1. trigonal TiSSe (P-3m1), atomically thin sheet, 1L nanosheet: DFT-LDA (remark: doubtful: it includes the strain energy of another functional's geometry) enthalpy of formation -1.12 eV atom⁻¹
2. orthorhombic Pt3Ge2 (Cmcm): r2SCAN meta-GGA electronic density of states near the Fermi level (within about 0.4 eV) 0.382 states/eV per atom
3. tetragonal IrPtO4 (P-42_1m), (100)-oriented surface, 9.1 Å thick film: DFT (PBEsol) (remark: doubtful: it includes the strain energy of another functional's geometry) specific surface energy 1.72 J/m²
4. monoclinic ordered GaTe0.25Se0.25S0.5 (Cm): MACE-MPA-0+D3(BJ) (machine-learned potential) lowest q = 0 optical phonon frequency ν_opt (minus sign if imaginary) 59.68 cm-1
5. rhombohedral InGaAsBi (R3m), (11-20)-oriented surface, 6.7 Å thick film: DFT (PBE) CBM depth below vacuum 4.26 eV
6. TaMo3S6Se2 (Pm), Br substituting for S (site 2 of 6), 1 in 12: DFT (PBE) (remark: doubtful: it includes the strain energy of another functional's geometry) ΔE_sub 0.07 eV
7. monoclinic As2Se3 (P2_1/c), atomically thin sheet, 1L nanosheet: PBE+D3(BJ) cleaving energy 0.43 J/m²
8. BaScGeSi, (010) slab, roughly 8 angstroms thick, using the ordered phase's crystallographic axes, outermost germanium atoms replaced by lead: DFT (PBE) electron work function 3.06 eV
9. GeI2 (R-3m): DFT-LDA Voigt–Reuss–Hill shear modulus 10.11 GPa, VRH Young's modulus 25.92 GPa, C11 45.61 GPa, C12 13.81 GPa, C13 10.07 GPa, C33 26.32 GPa
10. triclinic Sn3PbGe4Si4 (P1): DFT (PBEsol) enthalpy of formation 0.13 eV atom⁻¹
11. cubic LaPt4In (F-43m), neutral In-on-Pt antisite defect (InPt), 24 atoms per supercell, pure elements as reference: DFT (PBE) (remark: doubtful: it includes the strain energy of another functional's geometry) defect formation energy 1.21 eV
12. Cu, (111) slab, approx. thickness 8 Å, Fe instead of the outermost Cu: DFT (PBEsol) ⟨dNN⟩ 2.522 Å, thickness d from the bottommost to the topmost atom 6.268 Å, distance from a substituent to the closest unsubstituted atom of the slab 2.547 Å
13. rhombohedral ScSbSe2Te (R3m): DFT-LDA mean atomic volume 26.1 Å^3/atom
14. WMo2N3 (P-6m2): DFT (PBEsol) electronic density of states near the Fermi level (within about 0.2 eV) 0.532 states/eV per atom
15. D03 Fe3Si, Ga replacing Si (GaSi), 1-in-8 replacement: DFT-LDA (remark: doubtful: the average over energy may be far from the value at the Fermi level itself, and can even change the other way) DOS spin polarization near EF 25.43 %
16. monoclinic ordered Mg0.5Cd0.5S0.5Te0.25Se0.25 (Pm): PW91 (remark: doubtful: it includes the strain energy of another functional's geometry) energy of mixing ΔE_mix (reference states: Cd4S2TeSe and Mg4S2TeSe, both in space group Pm) 5.004 meV/atom